V8WMo [P-1, No. 2] by r2SCAN+SOC (remark: doubtful: it includes the strain energy of another functional's geometry) → energy of mixing from MoV4 and WV4 in the I4/m structure 1.016 meV/atom